DFT results

Crystal & System & Theory & Remark & Arrhenius activation energy of molecular desorption (250 °C) [eV] & Log10 of the rate constant of molecular desorption in s⁻¹ (150 °C) & Log10 of the rate constant of molecular desorption in s⁻¹ (250 °C) & Log10 of the rate constant of molecular desorption in s⁻¹ (350 °C) \\
\hline
amorphous SiO2 with 4.1 OH per nm² & bis(2,4-dimethylpentadienyl)ruthenium adsorbed on a full inhibitor layer of bis(dimethylamino)dimethylsilane (bound by SiMe2(NMe2)2 + H* → SiC4H12N* + C2H7N; 2.1 per nm²), less one molecule per cell,, 1.45 nm² cell & transition-state theory on ωB97M-V//r2SCAN+rVV10 & not checked against measurements; one patch of a glass that a learned potential made; the reference layer relaxed to a lower form; the slab has a lower form; with estimated vibrations & 0.77 & 9.8 & 11.5 & 12.7 \\